First-principles data

At the PBEsol level, ScCuS2 [P3m1, trigonal] (-1.6% uniaxial strain along [0001]) shows a low-frequency dielectric constant of 19.7. According to MS2, AgBi2S3Br [P21/m, monoclinic] has an electron band mass of 0.30 m_e. According to PBE, Cd3SSe2 [P-3m1, trigonal] (remark: doubtful) has a density of states within about 0.2 eV of the Fermi energy of 0.122 states/eV per atom. According to LDA, Zn8S3Se3Te2 [P3m1, trigonal] (remark: doubtful: the gap is so narrow that the bands may be inverted) has a mh* (harmonic average over directions) of 0.285 m_e. At the r2SCAN level, In2GaN3 [P3m1] shows an average volume per atom of 14.2 A^3/atom. According to PBE+D3, Bi2Te [P-3m1, trigonal] (remark: doubtful) has a density of states within about 0.4 eV of the Fermi energy of 0.496 states/eV per atom. According to PET-OMAD-S (machine-learned potential), PbHgSeTe [R3m, rhombohedral] (at 1.5 GPa) has an average volume per atom of 26.9 A^3/atom. According to r2SCAN, La5Pb3C [P63/mcm, hexagonal] (remark: without LO-TO splitting) has a top zone-centre optical mode of 429 cm^-1. At the PBEsol level, LiAuCl2 [P4/mmm, tetragonal] (remark: without LO-TO splitting) shows a top zone-centre optical mode of 222 cm^-1. At the HSE06@PBE level, Rb2FBr [P4/mbm, tetragonal] (+1% uniaxial strain along [100]) shows a calculated bandgap energy of 4.64 eV. At the rev-vdW-DF2 level, Ge2BiSbTe5 [R3m, rhombohedral] (-0.8% biaxial strain in the (0001) plane) shows a (0001) out-of-plane strain of 0.645 %. According to PBE, Sn3C2Ge [Cmc21, orthorhombic] has an average volume per atom of 20.2 A^3/atom. According to PBE, Cd4Hg2SSe5 [P3m1, trigonal] has an a-axis length of 4.361 Å, a unit-cell edge length c of 21.40 Å, a volumetric mass density of 6.019 g/cm³, an average nearest-neighbor distance ⟨dNN⟩ of 2.662 Å, a minimum first-shell distance around Cd of 2.621 Å and a longest Cd–X distance (X = first-shell neighbor) of 2.691 Å. At the PBE level, Sc5In2N7 [I4/mmm, tetragonal] (-2% biaxial strain in the (110) plane) shows a (110) out-of-plane strain of 1.443 %. According to MACE-MPA-0 (machine-learned potential), Al3N2Sb [P3m1, trigonal] (remark: doubtful: it relaxed to a cell whose proportions differ from the given one's by over 8%) has an average volume per atom of 14.9 A^3/atom. At the WC level, Li13Sn5 [P-3m1, trigonal] (at 6 GPa) shows a density of states within about 0.4 eV of the Fermi energy of 0.171 states/eV per atom. According to PBEsol, MgCdZn3S5 [R3m, rhombohedral] has an electron band mass of 0.16 m_e. At the AM05 level, Hf3W3Ga2 [R32, rhombohedral] (+1.5% biaxial strain in the (0001) plane, other dimensions held) shows a density of states within about 0.2 eV of the Fermi energy of 1.014 states/eV per atom. According to r2SCAN, VFe4ZnO8 [Imm2] has a total magnetic moment per atom of 0.09 μB/atom. At the PBE+D3(BJ) level, V2SSe2 [P-3m1, trigonal] (at 2 GPa) shows a total magnetic moment per atom of 0.77 μB/atom. At the r2SCAN level, D019 Mn3Ga [P63/mmc] (on the lattice of Mn3Sn) shows a total magnetic moment per atom of 2.58 μB/atom. Experiment gives unstrained Mn3Ga (Ni3Sn type (D0_19), P63/mmc) a saturation moment per atom of 0.015 μB (0 K, from saturation magnetization). At the PBEsol level, FePtPdNi [Pmmm, orthorhombic] (+1.5% biaxial strain in the (010) plane) shows a calculated bandgap energy of 0.00 eV. According to PBE, a sheet of NbOBrI has an electron affinity (EA) of 4.54 eV. According to PBE, ZrO2 [P42/nmc, tetragonal] has a formation enthalpy of -3.42 eV per atom. In the lab, ZrO2 (baddeleyite, P21/c) shows a formation enthalpy of -258.2 kcal/mol, or -3.732 eV/atom.